## Mo2CsScO8 in P-3m1
GAM results
remark: doubtful
hole eff. mass (directional harmonic avg.): 3.531 m_e

## ZnLiKTe2 in I-4m2
WC results
remark: doubtful
hole eff. mass (directional harmonic avg.): 0.632 m_e

## ferroelectric LiTaO3 in R3c
PBEsol results
remark: doubtful
hole eff. mass (directional harmonic avg.): 3.048 m_e

## CdBa2F6 in I4/mmm
PBEsol results
remark: doubtful
hole eff. mass (directional harmonic avg.): 4.298 m_e

## C5H3Cl2HgI2Bi in C2/c
rVV10 results
hole eff. mass (directional harmonic avg.): 2.914 m_e

## V2MnPbK2O8 in P-3m1
PBEsol results
remark: doubtful
hole eff. mass (directional harmonic avg.): 5.236 m_e

## Tl2HgSnS4 in C2
TASK results
hole eff. mass (directional harmonic avg.): 0.673 m_e

## C4Br4S3 in P-1, at p = 3 GPa
rVV10 results
hole eff. mass (directional harmonic avg.): 2.211 m_e